Computed values

In the lab, BiO2 (monoclinic, C2/c) shows an optical gap of 2.0 eV (powder, UV-Vis diffuse reflectance). At the DFT-HSE06 level, bismuth dioxide (No. 15) shows a calculated E$_{g}$ (direct) of 1.84 eV.